DFT results

r2SCAN+U gives cubic perovskite NiKF3 (remark: without LO-TO splitting) an ω_max(Γ) of 446 cm-1. Experimentally, it has a highest zone-centre phonon of 446 cm⁻¹ (cubic perovskite, infrared-active stretching mode, infrared spectroscopy).
r²SCAN predicts that TaBaTeO6 [P-31c] (remark: has imaginary modes) has a largest imaginary phonon frequency of -605 cm-1.
r²SCAN gives H3O5LiS [Pna2_1] a na of 1.501, a nb of 1.513 and a refractive index nc (E ∥ c) of 1.468.
r2SCAN with spin–orbit coupling gives holes in gamma-LiBO2 a maximum PF/τ at 300 K of 25 ×10¹⁰ W/(m K² s), a maximum PF/τ at 600 K of 57 ×10¹⁰ W/(m K² s) and a maximum PF/τ at 900 K of 68 ×10¹⁰ W/(m K² s).